* IrAl (CsCl prototype), Σ3 (112)[1-10] symmetric tilt grain boundary, Cl on Ir site, Ir substitutional site, 0.7 Å off the boundary plane, 1 solute/0.88 nm²: r2SCAN meta-GGA (remark: not checked against measurements) segregation energy relative to a substitutional site in bulk IrAl (negative = favorable segregation) -1.30 eV
* Cl substitution for Ir at the coincidence-lattice interface between IrAl(110) and O-terminated α-quartz SiO$_2$(0001), solute coverage 1 atom per 1.27 nm², 10:6 coincidence cell, 0° rotation, SiO$_2$ strained 1.4% and -0.6%: DFT (PBEsol) (remark: not checked against measurements; an idealized interface, with no sites tried inside the SiO2; the partner has distorted; the solute relaxes over 1 Å off that site) energy change on moving the solute from a substitutional site in bulk IrAl to the most stable segregation site -4.91 eV